With DFT (r2SCAN), we obtain for Mo$_2$ZrN$_3$ (space group P-3m1) a calculated band gap E$_g$ of 0.00 eV.
With PBE+D3(BJ), we obtain for ordered Zn$_{0.25}$Cd$_{0.75}$S (space group Cm) (ε_[001] = +1%, uniaxial) a calculated band gap E$_g$ of 1.43 eV.
With HSEsol, we obtain for a two-dimensional crystal of TiSSe a calculated band gap E$_g$ of 0.00 eV.
Calculations on TiMoS$_4$ (space group P-6m2) (-4.5% (0001) biaxial strain, out-of-plane dimension fixed) with PBE+D3(BJ) yield a calculated band gap E$_g$ of 0.00 eV.
Calculations on LaNiAl3 (space group I4mm) with DFT (PBEsol) yield a calculated band gap E$_g$ of 0.00 eV.
With HSE06@PBE, we obtain for Na$_3$MoF$_6$ (space group Fm-3m) (P = 15 GPa) a calculated band gap E$_g$ of 2.45 eV.
Experiment gives Al2O3 (C2/m) a band gap of 7.4 eV (θ). Calculations on theta-Al$_2$O$_3$ (space group C2/m) with DFT (PBEsol) yield a calculated band gap E$_g$ of 4.46 eV.
Calculations on Ge$_4$SOSeTe (space group Pm) with HSE06@PBE yield a calculated band gap E$_g$ of 0.82 eV.